DFT results

TiVSn2O8 (Immm) by PBE0 -> magnetic moment 0.1 Bohr magnetons per atom
NiPt4Co (P4/mmm, tetragonal), +1.5% [100] uniaxial strain by hybrid DFT (HSE06) -> D(E) averaged from about 0.2 eV below to about 0.2 eV above EF 0.349 states/eV per atom, spin polarization around the Fermi energy -14.90 %, maximum local spin moment 2.452 μB, strain-induced change in total energy 3.126 meV/atom, applied uniaxial stress (σ > 0 for tension) 4.418 GPa